Calculated properties

Compound & System & Theory & Remark & Result \\
\hline
pristine AlN(10$\bar{1}$0) & ordered monolayer of the sulfonic acid C4H10O3S (R-SO3H → RSO3* + H*, R = butyl, H* on a surface anion), areal density 3.24 nm⁻², 1-molecule supercell & rev-vdW-DF2 & this kind of calculation missed its lab check & height of the monolayer's topmost atom above that of the uncoated surface, excluding hydrogen atoms 5.5 Å \\
amorphous phase of In-Ga-Zn-O with 1:1:2 cation stoichiometry & O atom (bonded to 1 In, 1 Ga and 1 Zn; to 1 In, 1 Ga and 2 Zn without the defect; 2.45 Å from the defect) at an O vacancy (charge +2; the missing O was bonded to 2 In, 1 Ga and 1 Zn; nearest metals In at 2.3 Å, Zn at 2.5 Å, Ga at 2.8 Å, In at 2.8 Å and Ga at 3.0 Å) & r²SCAN & not checked against measurements; a learned potential made the glass; without the cell's charged background, about 0.2 eV higher per unit of positive charge; with the core hole its sign may differ & initial-state ΔBE(O 1s) vs. the O mean in the defect-free film 0.54 eV; ΔE$_{B}$(O 1s, initial state) with respect to the same site in the defect-free cell 0.23 eV \\
fluorinated β-phase Ga$_{2}$O$_{3}$(010) with 11.6 F per square nanometre & ligand transfer F* + SiCl2(CH3)2 → Cl* + SiFCl(CH3)2, which hands Cl to a top Ga atom (originally bonded to 3 F and 2 O), 1.37 nm² slab cell & ωB97M-V//r2SCAN+rVV10 & not checked against measurements; the ligand ends on another atom; the surface is metastable, as it has a lower form & ΔE$_{reaction}$, most strongly bound state found to noninteracting products 1.09 eV \\
breakup of surface-bound SiH$_{3}$I into an adsorbed SiH$_{2}$I fragment and one hydrogen adatom on the scandium/silicon-terminated (010) face of ScSi (c the shortest axis, b the longest) & - & optB88-vdW//rev-vdW-DF2 & the same calculation in rev-vdW-DF2 missed its lab check; the path may rise further; the barrier may be far too high, as the path may not begin at the reactant's lowest pose; it probably has a faster way to split; only an estimate, as no saddle converged & transition-state energy relative to the gas-phase reactant -0.76 eV \\
Ge-centred dangling bond with Si₂Ge back-bonds near the SiO$_{2}$/Si$_{0.25}$Ge$_{0.75}$(001) interface with Si$_{0.25}$Ge$_{0.75}$ at its own relaxed lattice constant & 0.9 Å into the Si0.25Ge0.75 from interface 1, total charge 0, reaction: Ge-H + HF → Ge-F + H2 & r2SCAN+rVV10 + transition-state theory with a kT/h prefactor & one path at one site in one model; an end point may not be fully relaxed; not checked against measurements & lg(k$_{f}$/s⁻¹), ZPE-corrected, at 125 °C -7.2; lg(k$_{f}$/s⁻¹), ZPE-corrected, at 400 °C 1.2; log10 k$_{r}$ (s⁻¹, ZPE-corrected, T = 125 °C) 2.2; log10 k$_{r}$ (s⁻¹, ZPE-corrected, T = 400 °C) 6.8 \\
Re_2 on hydroxylated m-HfO$_{2}$($\bar{1}$11) (2.3 terminal and 2.3 bridging OH groups per nm²) & lowest-energy isomer located, incl. any surface reaction & HSE06+D3(BJ)//r2SCAN+rVV10 & the same calculation in r2SCAN+rVV10 missed its lab check; it reacts with the surface, and a lower structure may well be missing & E$_{bind}$ per atom, free-atom reference (positive = stable) 3.40 eV \\
aqueous cleavage of the Si-O bond of SiH2(SiH3)-OH (a cluster model of silicon) by F⁻ & 3 additional explicit water molecules, 1 M etchant, associative mechanism & ωB97M-V/SMD//B3LYP-D4 & this method missed its lab check; rough, as its top isn't a saddle & log₁₀(k$_{TST}$/s⁻¹) per bond (25 °C, [etchant] = 1 M) -2.7; decimal logarithm of the second-order Eyring rate coefficient per bond in dm³ mol⁻¹ s⁻¹ at 25 °C and infinite dilution -2.7 \\
β-Si3N4(0001) with 6.0 NH2 and 6.0 NH per nm² & N atom (in a molecule with no bond to the surface; bonded to 2 C and Zr; accepting an H bond from N; one of 4 alike) of intact adsorbed Zr(NEtMe)4, coverage 0.67 per nm² & r2SCAN ΔSCF on r2SCAN+rVV10 geometries & its lab check passed, but had no case like this & N 1s BE (vs. E$_{vac}$ of the adsorbate-free surface, one-point calibration to experiment) 402.00 eV; nitrogen 1s core-electron binding energy shift (ΔCEBE) from the same level in the substrate 1.58 eV; N 1s initial-state shift vs. the substrate line 1.42 eV; final-state contribution to the N 1s core-level shift relative to the substrate peak 0.16 eV \\